First-principles data

## bare Ru(0001) surface, O atom (bonded to C and Ti) of intact adsorbed Ti(OiPr)4, 0.63 nm⁻² coverage
PBEsol ΔSCF on r2SCAN+rVV10 geometries results
remark: its lab check passed, but had no case like this; a charge-transfer final state, so the main line may lie higher
O 1s BE (vs. EF, one-point calibration to experiment): 531.40 eV

## SiO2(101) (α-cristobalite, single SiOH: 4.9 nm⁻²), O atom (in C10H10O3Sc; bonded to C and O; accepting an H bond from O; one of 2 alike) of the adsorbed product of the step O-Sc(C5H5)2* + O3 → O-Sc(C5H5)(C5H5O3)* (earlier: ScCp3 binds at O-H and loses Cp as CpH), 0.61 nm⁻² coverage
r2SCAN ΔSCF on r2SCAN+rVV10 geometries results
remark: its lab check passed, but had no case like this; the product may have lower forms; less sure, as electrons probably drifted into a level that the hole pulls down
O 1s core-level binding energy (CLBE, from the surface's pre-adsorption vacuum level, aligned to one measured peak): 538.70 eV
ΔEB(O 1s) relative to the substrate line: 0.73 eV
final-state term of ΔEB(O 1s) relative to the substrate peak: -0.91 eV

## hydroxylated (-111) surface of monoclinic HfO2 with 2.3 terminal and 2.3 bridging OH groups per nm², surface O atom (bonded to 2 Hf, and to C of the adsorbate; 0.8 Å below the adsorbate-free surface's top heavy atom) beside intact adsorbed C2H2, 0.76 nm⁻² coverage
PBEsol ΔSCF on r2SCAN+rVV10 geometries results
remark: its lab check passed, but had no case like this; a bond of the surface opens
O 1s core-level binding energy (CLBE, from the surface's pre-adsorption vacuum level, aligned to one measured peak): 536.81 eV
ΔEB(O 1s) relative to the substrate line: 1.46 eV

## clean (10-10) surface of β-Si3N4, O atom (bonded to H and C, and to Si of the surface) of intact adsorbed MeOH, 0.76 nm⁻² coverage
PBEsol ΔSCF on r2SCAN+rVV10 geometries results
remark: its lab check passed, but had no case like this
O 1s core-level binding energy (CLBE, from the surface's pre-adsorption vacuum level, aligned to one measured peak): 542.18 eV

## clean (100) facet of the cubic polymorph of TaN (distorted structure), O atom (bonded to C, and to Ta of the surface; one of 4 alike) of intact adsorbed dicobalt hexacarbonyl tert-butylacetylene, 0.65 nm⁻² coverage
RPBE ΔSCF on r2SCAN+rVV10 geometries results
remark: its lab check passed, but had no case like this; the thin slab distorts; the surface is metastable, as it has a lower form; a lower magnetic state wasn't used; partly dissociated, with a bond stretched by over 18%; the slab is probably too thin, so it may be 0.4 eV off
O 1s BE (vs. EF, one-point calibration to experiment): 531.96 eV

## hydroxylated hexagonal La2O3(0001), with 10.0 OH per nm², O atom (in C2H3O2; bonded to C, and to 2 La of the surface; accepting an H bond from O) of the adsorbed product of the step OH* + AcOH → OAc* + H2O, coverage 0.83 per nm²
PBEsol ΔSCF on r2SCAN+rVV10 geometries results
remark: its lab check passed, but had no case like this; one of several forms of this termination; the surface is metastable, as it has a lower form; the product may have lower forms; a little less sure, as it converged slowly
O 1s core-level binding energy (CLBE, from the surface's pre-adsorption vacuum level, aligned to one measured peak): 535.66 eV

## bare α-Al2O3(0001), surface O atom (bonded to 3 Al, and to Ti of the adsorbate; level with the adsorbate-free surface's top heavy atom; O-Al 1.80 to 2.00 Å, O-adsorbate Ti 2.17 Å) beside intact adsorbed TiI4, coverage 0.73 per nm²
r2SCAN ΔSCF on r2SCAN+rVV10 geometries results
remark: its lab check passed, but had no case like this; partly dissociated, with a bond stretched by over 18%; at best metastable, as a reacted form is lower
O 1s core-level binding energy (CLBE, from the surface's pre-adsorption vacuum level, aligned to one measured peak): 535.98 eV
ΔEB(O 1s) relative to the substrate line: 0.64 eV
O 1s XPS shift due to initial-state effects, measured from the substrate's own peak: 1.06 eV
final-state term of ΔEB(O 1s) relative to the substrate peak: -0.42 eV

## (2×2) phase of fcc-site O on Ir(111) at 1/4 ML coverage, surface O atom (bonded to 2 Ir, and to Ti of the adsorbate; 0.3 Å above the adsorbate-free surface's top heavy atom) beside reacted TiBr4 (split into Br3Ti (on Ir and O) and Br (on Ir)), 0.98 nm⁻² coverage
PBEsol ΔSCF on r2SCAN+rVV10 geometries results
remark: its lab check passed, but had no case like this; other products may be lower
O 1s BE (vs. EF, one-point calibration to experiment): 530.06 eV

## amorphous Ta2O5 surface with OH at an areal density of 4.7 nm⁻², surface O atom (bonded to Ta, and to Zr of the adsorbate; 0.4 Å below the adsorbate-free surface's top heavy atom) beside the adsorbed product of the step O-H* + ZrCp(NMe2)3 → O-Zr(C5H5)(NMe2)2* + HNMe2, 0.79 nm⁻² coverage
PBEsol ΔSCF on r2SCAN+rVV10 geometries results
remark: its lab check passed, but had no case like this; one small patch, and a learned potential made the glass; the surface is metastable, as it has a lower form; the product may have lower forms
O 1s core-level binding energy (CLBE, from the surface's pre-adsorption vacuum level, aligned to one measured peak): 535.57 eV
ΔEB(O 1s) relative to the substrate line: 0.23 eV

## hydroxylated m-ZrO2(-111) at a bridging OH coverage of 4.5 nm⁻², surface O atom (bonded to H and Zr, and to Zr of the adsorbate; 0.2 Å above the adsorbate-free surface's top heavy atom) beside the adsorbed product of the step (O)2Zr(NEtMe)2* + H2O → (O)2Zr(NEtMe)(OH)* + HNEtMe (earlier: Zr(NEtMe)4 binds at O-H and loses NEtMe as HNEtMe, then the grafted group loses NEtMe as HNEtMe to another O-H), 0.75 nm⁻² coverage
PBEsol ΔSCF on r2SCAN+rVV10 geometries results
remark: its lab check passed, but had no case like this; the product may have lower forms
O 1s core-level binding energy (CLBE, from the surface's pre-adsorption vacuum level, aligned to one measured peak): 536.13 eV
ΔEB(O 1s) relative to the substrate line: 1.30 eV

## bare Mo(110) surface, O atom (bonded to W, and to 3 Mo of the surface) of intact adsorbed WOCl4, 0.89 nm⁻² coverage
r2SCAN ΔSCF on r2SCAN+rVV10 geometries results
remark: its lab check passed, but had no case like this; partly dissociated, with a bond stretched by over 18%; at best metastable, as a reacted form is lower
O 1s BE (vs. EF, one-point calibration to experiment): 530.78 eV

## dimerized Si(100) (2×1) with a monolayer of H, one on each dimer atom, O atom (in C5HCuF6O2; bonded to C and Cu; one of 2 alike) of the adsorbed product of the step Si-H* + Cu(hfac)2 → Si-Cu(hfac)* + Hhfac, 0.85 nm⁻² coverage
r2SCAN ΔSCF on r2SCAN+rVV10 geometries results
remark: its lab check passed, but had no case like this; the product may have lower forms; less sure, as electrons probably drifted into a level that the hole pulls down
O 1s core-level binding energy (CLBE, from the surface's pre-adsorption vacuum level, aligned to one measured peak): 536.33 eV

## GaAs (110) face with all top gallium sites singly occupied by OH and all top arsenic sites singly occupied by hydrogen, surface O atom (bonded to Ga, and to Ti of the adsorbate; 0.1 Å below the adsorbate-free surface's top heavy atom) beside the adsorbed product of the step O-H* + TiCl4 → O-TiCl3* + HCl, 0.74 nm⁻² coverage
HSE06 ΔSCF on r2SCAN+rVV10 geometries results
remark: its lab check passed, but had no case like this; the surface is metastable, as it has a lower form; the product may have lower forms
O 1s core-level binding energy (CLBE, from the surface's pre-adsorption vacuum level, aligned to one measured peak): 535.90 eV

## bare bixbyite Y2O3(111), surface O atom (bonded to H and 3 Y; 0.2 Å above the adsorbate-free surface's top heavy atom) beside reacted acetylacetone (enol) (split into C5H7O2 (on Y) and H (on O)), coverage 0.52 per nm²
PBEsol ΔSCF on r2SCAN+rVV10 geometries results
remark: its lab check passed, but had no case like this; other products may be lower
O 1s core-level binding energy (CLBE, from the surface's pre-adsorption vacuum level, aligned to one measured peak): 536.55 eV
ΔEB(O 1s) relative to the substrate line: 2.50 eV

## clean wurtzite ZnO(10-10), O atom (in C5H7O2; bonded to C, and to Zn of the surface; one of 2 alike) of reacted acetylacetone (enol) (split into C5H7O2 (on Zn) and H (on O)), 0.75 nm⁻² coverage
HSE06 ΔSCF on r2SCAN+rVV10 geometries results
remark: other products may be lower
O 1s core-level binding energy (CLBE, from the surface's pre-adsorption vacuum level, aligned to one measured peak): 536.84 eV
ΔEB(O 1s) relative to the substrate line: 1.47 eV

## AlN (10-10) face with all top aluminum sites singly occupied by OH and all top nitrogen sites singly occupied by hydrogen, surface O atom (bonded to Al, and to W of the adsorbate; level with the adsorbate-free surface's top heavy atom) beside intact adsorbed WF6, 1.08 nm⁻² coverage
PBEsol ΔSCF on r2SCAN+rVV10 geometries results
remark: its lab check passed, but had no case like this; the surface is metastable, as it has a lower form; partly dissociated, with a bond stretched by over 18%; at best metastable, as a reacted form is lower; a bond of the surface opens
O 1s core-level binding energy (CLBE, from the surface's pre-adsorption vacuum level, aligned to one measured peak): 536.49 eV

## clean (010) surface of β-Ga2O3, surface O atom (bonded to 4 Ga; 1.6 Å below the adsorbate-free surface's top heavy atom) beside reacted H2 (split into H (on Ga) and H (on O)), 0.73 nm⁻² coverage
r2SCAN ΔSCF on r2SCAN+rVV10 geometries results
remark: its lab check passed, but had no case like this; the surface is metastable, as it has a lower form; other products may be lower
O 1s core-level binding energy (CLBE, from the surface's pre-adsorption vacuum level, aligned to one measured peak): 536.75 eV
ΔEB(O 1s) relative to the substrate line: 0.41 eV
O 1s XPS shift due to initial-state effects, measured from the substrate's own peak: 0.70 eV
final-state term of ΔEB(O 1s) relative to the substrate peak: -0.29 eV

## fluorinated bixbyite In2O3(111), with 3.4 bridging F per nm², O atom (in C5HF6O2; bonded to C, and to In of the surface; one of 2 alike) of reacted hexafluoroacetylacetone (enol) (split into C5HF6O2 (on In) and H (on O)), coverage 0.56 per nm²
HSE06 ΔSCF on r2SCAN+rVV10 geometries results
remark: its lab check passed, but had no case like this; other products may be lower
O 1s core-level binding energy (CLBE, from the surface's pre-adsorption vacuum level, aligned to one measured peak): 537.66 eV
ΔEB(O 1s) relative to the substrate line: 2.30 eV

## Si0.5Ge0.5(100)-(2×1), with one H on each dimer atom, O atom (in CH3O; bonded to C, and to Si of the surface) of reacted HCHO (turned into CH3O (with H from the slab, on Si)), coverage 0.82 per nm²
PBEsol ΔSCF on r2SCAN+rVV10 geometries results
remark: one random arrangement of the alloy; other products may be lower
O 1s core-level binding energy (CLBE, from the surface's pre-adsorption vacuum level, aligned to one measured peak): 536.47 eV

## bare W(110) surface, O atom (in C4O4W; bonded to C, and to 3 W of the surface) of the adsorbed product of the step W(CO)5* → W(CO)4* + CO* (earlier: W(CO)6 dissociates at its bond to CO), 0.88 nm⁻² coverage
r2SCAN ΔSCF on r2SCAN+rVV10 geometries results
remark: its lab check passed, but had no case like this; the product may have lower forms
O 1s BE (vs. EF, one-point calibration to experiment): 531.75 eV

## clean TiN(100), O atom (in C4H10O3P; bonded to P, and to Ti of the surface; one of 2 alike) of reacted BuPO3H2 (split into C4H10O3P (on Ti) and H (on Ti)), 0.56 nm⁻² coverage
r2SCAN ΔSCF on r2SCAN+rVV10 geometries results
remark: its lab check passed, but had no case like this; other products may be lower
O 1s BE (vs. EF, one-point calibration to experiment): 531.54 eV

## dimerized Ge(100) (2×1) with a monolayer of H, one on each dimer atom, O atom (in Cl2MoO2; bonded to Mo, and to Ge of the surface) of reacted MoO2Cl2 (inserted into a surface Ge-Ge bond), 0.78 nm⁻² coverage
r2SCAN ΔSCF on r2SCAN+rVV10 geometries results
remark: its lab check passed, but had no case like this; other products may be lower; less sure, as electrons probably drifted into a level that the hole pulls down
O 1s core-level binding energy (CLBE, from the surface's pre-adsorption vacuum level, aligned to one measured peak): 535.73 eV

## TiN(111)/o-Hf0.5Zr0.5O2/TiN(111) capacitor with 5.6 excess O atoms/nm², O atom (bonded to 2 Hf at 2.11 to 2.33 Å, 1 Zr at 2.21 Å and 1 La at 2.36 Å; bonded to the added La; 4.1 Å into the orthorhombic Hf0.5Zr0.5O2 from the electrode's outer plane that the polarization points away from) at La on Zr's site (2.9 Å into the orthorhombic Hf0.5Zr0.5O2 from the electrode's outer plane that the polarization points away from) in a stack
LAK ΔSCF on r2SCAN geometries results
remark: atoms' shifts narrowly missed their lab check; one small model of the interface; the oxide has a head-to-head domain wall; the oxide's binding energies are probably too high
Fermi-level-referenced O 1s binding energy (calibrated with one measured line): 531.31 eV

## amorphous InGaZnO4 surface with OH at an areal density of 6.9 nm⁻², O atom (in a molecule with no bond to the surface; bonded to C; one of 2 alike) of intact adsorbed CoCp(CO)2, 0.86 nm⁻² coverage
PBEsol ΔSCF on r2SCAN+rVV10 geometries results
remark: its lab check passed, but had no case like this; one small patch, and a learned potential made the glass; the surface is metastable, as it has a lower form
O 1s core-level binding energy (CLBE, from the surface's pre-adsorption vacuum level, aligned to one measured peak): 538.60 eV
ΔEB(O 1s) relative to the substrate line: 3.96 eV

## clean rutile TiO2(110), surface O atom (bonded to H and 2 Ti; level with the adsorbate-free surface's top heavy atom) beside reacted HCOOH (split into CHO2 (on Ti) and H (on O)), 0.87 nm⁻² coverage
r2SCAN ΔSCF on r2SCAN+rVV10 geometries results
remark: other products may be lower
O 1s core-level binding energy (CLBE, from the surface's pre-adsorption vacuum level, aligned to one measured peak): 537.33 eV
ΔEB(O 1s) relative to the substrate line: 1.27 eV
O 1s XPS shift due to initial-state effects, measured from the substrate's own peak: -0.01 eV
final-state term of ΔEB(O 1s) relative to the substrate peak: 1.28 eV

## hydroxylated rutile SnO2(110) with terminal OH groups at 4.7 per nm² and bridging OH groups at 4.7 per nm², surface O atom (bonded to 2 Sn, and to In of the adsorbate; 0.7 Å below the adsorbate-free surface's top heavy atom) beside the adsorbed product of the step O-H* + InMe3 → O-InMe2* + CH4, 0.78 nm⁻² coverage
r2SCAN ΔSCF on r2SCAN+rVV10 geometries results
remark: its lab check passed, but had no case like this; the product may have lower forms
O 1s core-level binding energy (CLBE, from the surface's pre-adsorption vacuum level, aligned to one measured peak): 535.82 eV
ΔEB(O 1s) relative to the substrate line: -0.18 eV
O 1s XPS shift due to initial-state effects, measured from the substrate's own peak: -0.24 eV
final-state term of ΔEB(O 1s) relative to the substrate peak: 0.06 eV

## clean InP(110), O atom (bonded to H and O) of intact adsorbed H2O2, 0.68 nm⁻² coverage
r2SCAN ΔSCF on r2SCAN+rVV10 geometries results
remark: its lab check passed, but had no case like this; at best metastable, as a reacted form is lower; less sure, as electrons probably drifted into a level that the hole pulls down
O 1s core-level binding energy (CLBE, from the surface's pre-adsorption vacuum level, aligned to one measured peak): 537.83 eV

## a-Si2N2O carrying 1.7 NH2, 3.4 OH and 3.4 NH groups per square nanometre, O atom (in HO2; bonded to H and O; accepting an H bond from O, donating an H bond to N) of the adsorbed product of the step NH2* + H2O2 → OOH* + NH3, 0.85 nm⁻² coverage
r2SCAN ΔSCF on r2SCAN+rVV10 geometries results
remark: its lab check passed, but had no case like this; one small patch, and a learned potential made the glass; the surface is metastable, as it has a lower form; the product may have lower forms; less sure, as electrons probably drifted into a level that the hole pulls down
O 1s core-level binding energy (CLBE, from the surface's pre-adsorption vacuum level, aligned to one measured peak): 538.66 eV
ΔEB(O 1s) relative to the substrate line: 2.30 eV
final-state term of ΔEB(O 1s) relative to the substrate peak: 0.47 eV